HfAu4Zn (Cmmm) by PBEsol -> V/N 17.1 A^3/atom
Cd5Se4Te (R3m) by PBEsol (remark: without LO-TO splitting) -> highest-frequency Γ mode without LO–TO splitting 193 cm⁻¹
Ac2AsH2Br (P-3m1) by PBEsol (remark: doubtful) -> ε_s 15.8
Cd4HgTe5 (Imm2) by PET-MAD-S 1.6 (machine-learned potential) (remark: without LO-TO splitting) -> highest-frequency Γ mode without LO–TO splitting 148 cm⁻¹
HfNbO4 (I-4m2) by AM05 -> V/N 13.4 A^3/atom
TiPt4Al (Cmmm), +3% (001) biaxial strain by HSE06 (remark: without LO-TO splitting) -> highest-frequency Γ mode without LO–TO splitting 372 cm⁻¹
CoSnCl5F (P1), at 2 GPa by r²SCAN -> lowest optical phonon frequency at Γ (imaginary shown as negative) 91.12 cm⁻¹
zinc blende CoN, -4.5% axial strain in the [110] direction by PET-OMAD-S (machine-learned potential) (remark: without LO-TO splitting) -> highest-frequency Γ mode without LO–TO splitting 646 cm⁻¹
TiRu2AgAl2 (Cmmm), fixed TiRu2RhAl2 cell by optB88-vdW -> D(E) averaged from about 0.2 eV below to about 0.2 eV above E_F 0.553 states/eV per atom
Ta2Nb2Mo3Pt (Pmmm) by HSE06 -> computed band gap 0.00 eV
In3Ga2Sb5 (R3m) by r²SCAN -> D(E) averaged from about 0.2 eV below to about 0.2 eV above E_F 0.028 states/eV per atom
MoTa2W3 (P-3m1) by PBEsol+DMFT -> max. long-lived d moment (PM state) 0.000 μ_B, largest instantaneous d-shell magnetic moment 1.718 μ_B, quasiparticle mass enhancement factor m*/m_b 1.017